r2SCAN meta-GGA gives Mg substituting for Ti (site 1 of 2) in Ti4CrAlC2 (P-6m2) (6.25% Mg) a DOS within ~0.4 eV of EF of 0.527 states/eV per atom, a spin polarisation in the vicinity of the Fermi level of 16.09 %, a total spin magnetic moment of the cell of 8.489 μB and a maximum site-projected spin moment of 3.172 μB.
DFT (PBEsol) predicts that Cu9CoSb2 (P-3m1) (remark: doubtful) has a DOS within ~0.4 eV of EF of 0.585 states/eV per atom and an alloy formation enthalpy from the Pm-3m parent compounds Cu3Sb and Cu3Co of 41.82 meV/atom.